First-principles data

Compound	Space group	Theory	Remark	Result
Mn1 O6 Pt3	Cmmm	SOGGA	not the ground state	enthalpy of formation -0.74 eV per atom
Mg1 Mo3	Pm-3n	r2SCAN meta-GGA	-	near-Fermi-level density of states (DOS, window half-width ≈ 0.2 eV) 0.772 states/eV per atom; Hill-averaged shear modulus G<sub>H</sub> 82.58 GPa; aggregate Young's modulus Y (VRH) 217.7 GPa; C<sub>11</sub> 366.0 GPa; C<sub>12</sub> 116.1 GPa; C<sub>44</sub> 62.21 GPa